Calculated properties

r²SCAN gives an Al atom occupying a Si lattice site (site 1 of 2) in Ca3Ni4Si4N3 in I4/mmm (x_Al = 12.5%) a lattice parameter a of 3.622 Å, a cell parameter along the c axis of 29.72 Å, a mean shortest interatomic distance from the doping site of 1.784 Å and a per-atom volume change ΔV/V0 of 0.946 %.